compound	symmetry	case	method	remark	result
molybdenum hemicarbide (Mo2C)	#162	-	DFT (LDA)	-	DOS near E_F (about ±0.4 eV) 0.660 states/eV per atom
BaIr2Ga9	#191	Ba(Ir)[0], calculated in a cell of 24 atoms	DFT (LDA)	-	DOS near E_F (about ±0.4 eV) 0.402 states/eV per atom
C49 titanium disilicide	-	V(Ti)[0], calculated in a cell of 30 atoms	DFT-HSE06	-	DOS near E_F (about ±0.4 eV) 0.215 states/eV per atom
Fe5Co6In	#12	-	DFT-PBEsol	-	DOS near E_F (about ±0.4 eV) 0.816 states/eV per atom; spin polarization around the Fermi energy -57.95 %; maximum spin magnetic moment on a single atom 2.810 μ_B
FeCo5	#155	Cr(Fe), 1 out of 4	DFT-r2SCAN	-	DOS near E_F (about ±0.4 eV) 0.987 states/eV per atom; spin polarization around the Fermi energy -59.38 %; net magnetic moment of the simulation cell (spin only) 45.01 μ_B; maximum spin magnetic moment on a single atom 2.821 μ_B
La3Pt2In3	#189	Gd(La), 1 out of 9	DFT-PBEsol	-	DOS near E_F (about ±0.4 eV) 0.647 states/eV per atom; spin polarization around the Fermi energy -2.19 %; net magnetic moment of the simulation cell (spin only) 7.061 μ_B; maximum spin magnetic moment on a single atom 6.988 μ_B
Ti5V3C4	#8	-	optB88-vdW	-	DOS near E_F (about ±0.4 eV) 0.783 states/eV per atom
HfTi3Ru2	#38	-	MS0	-	DOS near E_F (about ±0.4 eV) 0.967 states/eV per atom
TiRu6Al5	#139	V(Ru)[0] (next to 8 Al), calculated in a cell of 24 atoms	DFT-PBEsol	-	DOS near E_F (about ±0.4 eV) 0.690 states/eV per atom
Rh5In6	Immm	-	DFT-HSE06	-	DOS near E_F (about ±0.4 eV) 0.308 states/eV per atom
Cu4BiP10	#160	-	DFT-PBEsol	-	DOS near E_F (about ±0.4 eV) 0.154 states/eV per atom
Ta2MoN3	Pmc21	neutral N vacancy (next to 2 Mo and 3 Ta), 24-atom cell	OFR2	-	DOS near E_F (about ±0.4 eV) 0.408 states/eV per atom
Co4Ni3Cu3	#156	Al(Co) (site 3 of 4), 8.33% Al-doped	v2-sregTM	-	DOS near E_F (about ±0.4 eV) 0.929 states/eV per atom; spin polarization around the Fermi energy -59.78 %; net magnetic moment of the simulation cell (spin only) 22.31 μ_B; maximum spin magnetic moment on a single atom 1.730 μ_B
β1-trinickel silicide	-	Au(Si), 1 out of 8	DFT-r2SCAN	-	DOS near E_F (about ±0.4 eV) 0.825 states/eV per atom
TiPt3Se8	#164	Ti(Pt)[0] (site 1 of 2), calculated in a cell of 36 atoms	HSE06+D3(BJ)	doubtful: the average over energy may be far from the value at the Fermi level itself, and can even change the other way	DOS near E_F (about ±0.4 eV) 0.144 states/eV per atom
Co3Si	#194	Ag(Co), 1 out of 18	DFT-HSE06	-	DOS near E_F (about ±0.4 eV) 0.444 states/eV per atom
Ti2TaB6	#162	H(i)[0], calculated in a cell of 27 atoms	DFT-PBEsol	-	DOS near E_F (about ±0.4 eV) 0.225 states/eV per atom
Sr7Ag3	#186	Li(Ag), 16.7% Li-doped	DFT-r2SCAN	-	DOS near E_F (about ±0.4 eV) 0.896 states/eV per atom
Sr4Zn	#221	-	BEEF-vdW	-	DOS near E_F (about ±0.4 eV) 1.345 states/eV per atom
Ag5ZnIn	#123	V(Ag)[0] (11-fold site), calculated in a cell of 28 atoms	DFT-HSE06	-	DOS near E_F (about ±0.4 eV) 0.296 states/eV per atom
TaFe4Zn	#216	N(i)[0], calculated in a cell of 24 atoms	DFT-PBEsol	-	DOS near E_F (about ±0.4 eV) 0.843 states/eV per atom; spin polarization around the Fermi energy -10.16 %; net magnetic moment of the simulation cell (spin only) 20.15 μ_B; maximum spin magnetic moment on a single atom 1.701 μ_B
Co3Ni5Cu2	#156	-	DFT-HSE06	doubtful: the cell isn't fully relaxed	DOS near E_F (about ±0.4 eV) 0.401 states/eV per atom; spin polarization around the Fermi energy -44.49 %; maximum spin magnetic moment on a single atom 2.140 μ_B
TaWMo2	#123	-	r²SCAN-L	-	DOS near E_F (about ±0.4 eV) 0.479 states/eV per atom
VFeIrRh	I-4m2	Mo substituting for Fe, 1 in 8	DFT-PBEsol	doubtful	DOS near E_F (about ±0.4 eV) 0.916 states/eV per atom; spin polarization around the Fermi energy -2.87 %; net magnetic moment of the simulation cell (spin only) 1.547 μ_B; maximum spin magnetic moment on a single atom 2.375 μ_B
TiAl2	#141	Pd(Al) (next to 8 Al and 4 Ti), 1 out of 16	DFT-HSE06	-	DOS near E_F (about ±0.4 eV) 0.336 states/eV per atom
FeCoNi3	#8	-	DFT-r2SCAN	-	DOS near E_F (about ±0.4 eV) 0.805 states/eV per atom; spin polarization around the Fermi energy -66.01 %; VRH shear modulus G 95.11 GPa; E_VRH 247.7 GPa; maximum spin magnetic moment on a single atom 3.066 μ_B; energy relative to the composition-weighted average of Fe2Ni3 and Co2Ni3 in their C2/m forms -15.66 meV/atom
Sr3Pd6Bi2Sb	#164	Sb(Bi)[0], calculated in a cell of 36 atoms	HSE12s	-	DOS near E_F (about ±0.4 eV) 0.272 states/eV per atom
Ni2Ru2Co4Si3Ge	#6	-	DFT (LDA)	-	DOS near E_F (about ±0.4 eV) 0.948 states/eV per atom; spin polarization around the Fermi energy -5.97 %; maximum spin magnetic moment on a single atom 0.309 μ_B
Hf3Co	#63	V(Hf)[0] (15-fold site), calculated in a cell of 24 atoms	DFT-PBEsol	-	DOS near E_F (about ±0.4 eV) 1.104 states/eV per atom
SrLa5Au6	#12	-	r²SCAN+rVV10	-	DOS near E_F (about ±0.4 eV) 0.752 states/eV per atom
Mn2Al5	#166	-	DFT-PBEsol	-	DOS near E_F (about ±0.4 eV) 0.448 states/eV per atom
Sc2Rh4Pt2B	#139	V(Pt)[0], calculated in a cell of 36 atoms	r²SCAN+SOC	-	DOS near E_F (about ±0.4 eV) 0.652 states/eV per atom